r²SCAN+rVV10 with HSE06 band edges run on CsAgHfTe₃ (cesium silver hafnium telluride) (#11), nitrogen-for-tellurium substitution (NTe), site multiplicity 2, Wyckoff letter e, coordinates 0.53 0.25 0.87 finished: ε(0/-) − Ev = 0.03 eV, Ec − ε(0/-) = 0.74 eV
r²SCAN run on BaNb₇O₉ (barium niobium oxide) (#123), (Ba_Nb + Nb_Ba) defect complex, charge: 0 (remark: ends as another defect, in which an exchanged atom lies far from the site that it was given) finished: energy required to interchange two atoms on nearby lattice sites = 7.27 eV
r²SCAN run on La11V4O26 (P-1) finished: magnetization M = 0.02 Bohr magnetons per atom
DD-RSH-CAM run on Wadsley–Roth Nb₉O₂₁(PO₄) (#82), oxygen vacancy (VO), at (x, y, z) = (0.18, 0.78, 0.02), Wyckoff 8g (remark: further charges may be stable; By its imaginary polar vibration the perfect crystal would distort at 0 K, and these numbers are for the undistorted form) finished: ε(2+/+) − Ev = 4.79 eV, Ec − ε(2+/+) = 0.00 eV, ε(+/0) − Ev = 4.79 eV, Ec − ε(+/0) = 0.00 eV
r²SCAN with HSE06 band edges run on skutterudite Co₂Ge₃S₃ (#148), hydrogen at an interstitial site (Hᵢ), in the growth regime where the defect forms most readily finished: formation energy in the +1 charge state with the Fermi level at the valence band maximum = 1.13 eV, formation energy in the -1 charge state with the Fermi level at the valence band maximum = 1.61 eV
r²SCAN+rVV10 run on ZnSbO₂Cl (#11) finished: average volume per atom = 16.1 A^3/atom
HSE run on BaNdGaO₄ (barium neodymium gallium oxide) (#19), magnesium-for-gallium substitution (MgGa) (remark: 4f levels left out) finished: ε(0/-) − Ev = 0.92 eV, Ec − ε(0/-) = 4.55 eV
HSE run on PbSe₁₋ₓSₓ (x = 0.378) (#225), random mixed crystal finished: calculated band gap bowing parameter = -0.01 eV
HSE run on (101̄) C₄H₆O₇Sr surface (#4), outermost layer H (out of CH), subsurface 2 O, H, H, O, C, C (out of CH) and H, from the bulk band edges finished: EA = 1.62 eV
HSE run on zinc-blende boron nitride, diffusion of interstitial helium, neutral (remark: this method missed its lab check) finished: migration energy for three-dimensional diffusion = 2.40 eV
r²SCAN+U run on Mg₂VO₄ (magnesium vanadium oxide) (#141), (001) surface plane, outermost layer half a layer of Mg₂O₄, subsurface V and Mg₂O₄ finished: magnetic moment within the atomic spheres of the uppermost V atoms = 0.01 μ_B
r²SCAN run on Ca2Pd2Ge (Fdd2), (100) surface, ending in half a plane of Ge over CaPd finished: shift of the outer Ge atoms toward the vacuum, relative to the slab midplane = -0.37 Å